[rev-vdW-DF2] CHCCCH₂CHC adsorbed on the Rh(211) surface (remark: this method missed its lab check): formation energy w.r.t. CH₄(g) + H₂(g) = 5.40 eV
[RPBE//rev-vdW-DF2] TaHCp2(NH) adsorbed on N-terminated ε-TaN(10-11) (remark: the same calculation in rev-vdW-DF2 missed its lab check): energy of formation from Ta(s), CH₄(g), NH₃(g) and H₂(g) = 10.78 eV